Co2Sb2TeS (space group P21) by OFR2 (remark: doubtful: it includes the strain energy of another functional's geometry) -> energy of mixing from CoSbS and CoSbTe in the P21/c structure 63.74 meV/atom